Task: estimate the r²SCAN result for the point defect C_{Mg} in tetragonal F2Mg.
Answer: Bader charge of the C atom in charge state +2 2.63 e, Bader charge of the C atom in charge state +1 1.98 e, Bader charge of the C atom in charge state 0 1.09 e, Bader charge of the C atom in charge state -1 0.61 e and Bader charge of the C atom in charge state -2 -0.14 e